[PBE0-D3(BJ)/SMD//B3LYP-D4 with no outer waters and a literature proton hydration energy] aqueous half-reaction [MoO(OH)2(H2O)3]⁺ + e⁻ ⇌ [Mo(OH)4(H2O)2] (remark: the same calculation in ωB97M-V/SMD missed its lab check; the method's mean absolute error on like measurements is 0.38 V): standard electrode potential vs SHE = -0.42 V